Calculated properties

* the gas-phase protolysis WH2Cl4 + H2 → WH3Cl3 + HCl: r²SCAN-D4 on a saddle from the learned potential OrbMol-v2 (remark: not checked against measurements; DFT didn't confirm this saddle) singlet TS electronic energy with respect to the isolated reactants 59.1 kJ mol⁻¹
* the gas-phase ligand exchange PtH(CH3)(cod) + AlH3 → PtH2(cod) + AlH2(CH3), cod: 1,5-cyclooctadiene: r²SCAN-D4 on a saddle from the learned potential OrbMol-v2 (remark: not checked against measurements; DFT didn't confirm this saddle) electronic energy of the transition state for step 2 of 2 on the singlet pathway relative to the separated reactants -97.0 kJ mol⁻¹